* Ge$_2$HfO$_8$Zr (space group I-4, no. 82), +1% [110] uniaxial strain, lateral dimensions fixed: PBE energy relative to the unstrained structure 1.054 meV per atom, uniaxial stress (tension positive) 3.655 GPa
* ScNbNi2 (space group Pm), +2.4% uniaxial strain along [100]: PET-OMat-S (machine-learned potential) energy relative to the unstrained structure 1.424 meV per atom, uniaxial stress (tension positive) 1.152 GPa
* Co$_2$Cu$_2$IrPt (space group P3m1, no. 156), +1.5% uniaxial deformation along [0001]: SevenNet-l3i5 (machine-learned potential) energy relative to the unstrained structure 2.306 meV per atom, uniaxial stress (tension positive) 3.846 GPa
* TaW$_2$ (space group Fmmm, no. 69), +2% uniaxial deformation along [100]: SevenNet-l3i5 (machine-learned potential) energy relative to the unstrained structure 3.787 meV per atom, uniaxial stress (tension positive) 3.582 GPa
* ordered Ge$_{0.5}$Si$_{2.5}$N$_4$ (space group Pm, no. 6), (001) in-plane biaxial strain of +2.25%: PBEsol energy relative to the unstrained structure 14.27 meV per atom, ⟨σ$_∥$⟩ (tension positive) 9.319 GPa
* S$_2$Se$_2$TiZr, two-dimensional crystal, uniaxially strained in-plane by +2%, normal to a shortest lattice vector, remaining dimensions unchanged: PBE energy relative to the unstrained structure 3.383 meV per atom, uniaxial membrane stress (negative in compression) 1.416 N/m
* Ag$_2$CoCu (space group Ama2, no. 40), +2% uniaxial deformation along [010]: SevenNet-l3i5 (machine-learned potential) energy relative to the unstrained structure 0.978 meV per atom, uniaxial stress (tension positive) 1.027 GPa
* PdNi3Si4 (space group Pm), +2.4% uniaxial strain along [001], other dimensions held: GFN1-xTB (tight binding) (remark: doubtful: it relaxed to a cell whose proportions differ from the given one's by over 8%) energy relative to the unstrained structure 3.203 meV per atom, uniaxial stress (tension positive) 2.738 GPa
* Al$_2$AsIn$_2$N$_3$ (space group Pm, no. 6), sheared by +2.25% between the [100] and [010] axes: PET-MAD-S 1.6 (machine-learned potential) energy relative to the unstrained structure 1.297 meV per atom, tangential stress 1.185 GPa
* ordered Hf$_{0.5}$Zr$_{0.5}$O$_2$ (space group P-4m2, no. 115), +1.5% equibiaxial strain in (001), other strain components zero: PBE energy relative to the unstrained structure 8.952 meV per atom, ⟨σ$_∥$⟩ (tension positive) 8.203 GPa
* Au$_2$CuSn$_3$ (space group Cmc2$_1$, no. 36), (001) in-plane biaxial strain of +1%: PBE (remark: doubtful) energy relative to the unstrained structure 1.728 meV per atom
* GaInPSb (space group Pmm2, no. 25), (100) in-plane biaxial strain of -2.4%: SevenNet-l3i5+D3(BJ) (machine-learned potential) energy relative to the unstrained structure 9.110 meV per atom, ⟨σ$_∥$⟩ (tension positive) -2.288 GPa
* Ba$_2$O$_6$SnTa (space group P4/mmm, no. 123), (001) in-plane biaxial strain of +3%: SevenNet-0 (machine-learned potential) energy relative to the unstrained structure 22.52 meV per atom, ⟨σ$_∥$⟩ (tension positive) 7.894 GPa
* NiSe (space group Fm-3m), +1% biaxial strain in the (001) plane: PET-OMAD-S (machine-learned potential) energy relative to the unstrained structure 2.615 meV per atom, ⟨σ$_∥$⟩ (tension positive) 2.770 GPa
* Bi$_3$S$_2$Sb$_3$SeTe$_6$, two-dimensional crystal, isotropic in-plane strain of -1.6%: PBEsol energy relative to the unstrained structure 4.371 meV per atom, avg. in-plane σ$_{2D}$ (tension > 0) -1.360 N/m
* MgCd3Zn2Te6 (space group P3m1), +2% biaxial strain in the (0001) plane, other dimensions held: SevenNet-l3i5+D3(BJ) (machine-learned potential) energy relative to the unstrained structure 7.056 meV per atom, ⟨σ$_∥$⟩ (tension positive) 1.671 GPa
* O$_6$SnSr$_2$Ti (space group I4/m, no. 87), +0.8% uniaxial deformation along [001]: PBEsol energy relative to the unstrained structure 0.571 meV per atom, uniaxial stress (tension positive) 1.933 GPa
* hexagonal Mg$_2$Ni, +2.4% equibiaxial strain in (11-20), other strain components zero: EAM (force field) (remark: doubtful: it relaxed to a cell whose proportions differ from the given one's by over 8%) energy relative to the unstrained structure 8.100 meV per atom, ⟨σ$_∥$⟩ (tension positive) 2.628 GPa
* Co$_3$Fe$_4$Ni (space group Cmmm, no. 65), (001) in-plane biaxial strain of -1%: MEAM (force field) energy relative to the unstrained structure 3.103 meV per atom, ⟨σ$_∥$⟩ (tension positive) -4.374 GPa
* ordered W$_{0.5}$Mo$_{0.5}$S$_2$ (space group P-6m2, no. 187), +2% [11-20] uniaxial strain, lateral dimensions fixed: PET-OMAD-S+D3(BJ) (machine-learned potential) energy relative to the unstrained structure 5.028 meV per atom, uniaxial stress (tension positive) 4.807 GPa
* Hg4ZnSe5 (space group R3m), +1% biaxial strain in the (0001) plane, other dimensions held: PBEsol energy relative to the unstrained structure 1.872 meV per atom, ⟨σ$_∥$⟩ (tension positive) 1.127 GPa
* ordered In$_{0.25}$Al$_{0.75}$N (space group P3m1, no. 156), (0001) in-plane biaxial strain of -1%: PBE energy relative to the unstrained structure 2.709 meV per atom, ⟨σ$_∥$⟩ (tension positive) -3.693 GPa
* WNbTe4, sheet, +1% biaxial strain in its plane: CHGNet 0.3.0 (machine-learned potential) energy relative to the unstrained structure 0.737 meV per atom, avg. in-plane σ$_{2D}$ (tension > 0) 0.302 N/m
* 1T-Se$_2$Sn, +1% uniaxial deformation along [11-20]: MACE-MPA-0+D3(BJ) (machine-learned potential) energy relative to the unstrained structure 0.608 meV per atom, uniaxial stress (tension positive) 0.750 GPa